DFT results

formula	symmetry	theory	bulk elastic modulus [GPa]
BaBeSbH	P3m1	GGA-PBEsol	50